Calculated properties

When InGaAl6P4As4 [Imm2] is calculated with PBEsol, the directional harmonic mean hole mass ⟨1/m$_h$*⟩⁻¹ is 0.240 mₑ and the ΔH$_{mix}$ relative to InAl$_3$P$_2$As$_2$ (Amm2) and GaAl$_3$P$_2$As$_2$ (Amm2) is 1.994 meV atom⁻¹.
When SrTiF6 [R-3m] is calculated with r2SCAN+SOC (remark: doubtful), the directional harmonic mean hole mass ⟨1/m$_h$*⟩⁻¹ is 2.919 mₑ.
We ran PBEsol on Sr$_3$V$_2$O$_8$ [C2] (remark: doubtful) and found that its directional harmonic mean hole mass ⟨1/m$_h$*⟩⁻¹ is 2.040 mₑ.
We ran r2SCAN+D3(BJ) on La$_3$NOS$_2$ [C2/m] (remark: doubtful) and found that its directional harmonic mean hole mass ⟨1/m$_h$*⟩⁻¹ is 2.822 mₑ.
When Sn$_4$Ge$_4$Se$_5$Te$_3$ [Pm] is calculated with r2SCAN-L, the directional harmonic mean hole mass ⟨1/m$_h$*⟩⁻¹ is 0.387 mₑ.
When Mg2PtS4 [Imma] is calculated with v2-sregTM (remark: doubtful: the gap is so narrow that the bands may be inverted), the directional harmonic mean hole mass ⟨1/m$_h$*⟩⁻¹ is 0.858 mₑ.
When CaMg$_3$C$_6$ [Pm] is calculated with PBEsol, the directional harmonic mean hole mass ⟨1/m$_h$*⟩⁻¹ is 1.433 mₑ, the Voigt–Reuss–Hill shear modulus is 29.51 GPa, the VRH-averaged elastic modulus E is 79.24 GPa, the highest Γ-point phonon frequency of the simulation cell is 1756 cm-1, the ΔH$_{mix}$ relative to Mg$_2$C$_3$ (Pnnm) and Ca$_2$C$_3$ (Pnnm) is 18.4 meV atom⁻¹ and the VRH Poisson's ratio is 0.343.
We ran optPBE-vdW on CsPdC2N2Br [I4/mmm] and found that its directional harmonic mean hole mass ⟨1/m$_h$*⟩⁻¹ is 1.044 mₑ.
When VSn$_2$O$_6$ [C2/m] is calculated with HISS (remark: doubtful), the directional harmonic mean hole mass ⟨1/m$_h$*⟩⁻¹ is 1.499 mₑ.
When Cs$_2$AuAs [Cmcm] is calculated with LDA, the directional harmonic mean hole mass ⟨1/m$_h$*⟩⁻¹ is 0.893 mₑ.
When In$_3$AlGa$_2$P$_6$ [Cm] is calculated with r²SCAN, the directional harmonic mean hole mass ⟨1/m$_h$*⟩⁻¹ is 0.241 mₑ, the highest Γ-point phonon frequency of the simulation cell is 412.6 cm-1 and the ΔH$_{mix}$ relative to InGaP$_2$ (Cm) and InAlP$_2$ (Cm) is 0.244 meV atom⁻¹.
When InTiF5 [Imm2] is calculated with r²SCAN, the directional harmonic mean hole mass ⟨1/m$_h$*⟩⁻¹ is 0.909 mₑ.
We ran PBEsol on MgHgZn$_2$Te$_2$Se$_2$ [C2] and found that its directional harmonic mean hole mass ⟨1/m$_h$*⟩⁻¹ is 0.208 mₑ and its ΔH$_{mix}$ relative to MgHgZn$_2$Se$_4$ (I$\bar{4}$2m) and MgHgZn$_2$Te$_4$ (I$\bar{4}$2m) is 7.685 meV atom⁻¹.
We ran r²SCAN on Be2HgZnS4 [Cm] and found that its directional harmonic mean hole mass ⟨1/m$_h$*⟩⁻¹ is 0.540 mₑ.
We ran PBEsol on LaYbSeS$_2$ [Cmc2$_1$] and found that its directional harmonic mean hole mass ⟨1/m$_h$*⟩⁻¹ is 0.490 mₑ, its Voigt–Reuss–Hill shear modulus is 38.24 GPa, its VRH-averaged elastic modulus E is 98.60 GPa, its highest Γ-point phonon frequency of the simulation cell is 340.8 cm-1, its ΔH$_{mix}$ relative to LaYbS$_3$ (Cmcm) and LaYbSe$_3$ (Cmcm) is -11.93 meV atom⁻¹ and its VRH Poisson's ratio is 0.289.
When Si3GeC2 [Cmc21] is calculated with HSE06, the directional harmonic mean hole mass ⟨1/m$_h$*⟩⁻¹ is 0.563 mₑ and the ΔH$_{mix}$ relative to SiC (P63mc) and SiGe (P63mc) is 262.0 meV atom⁻¹.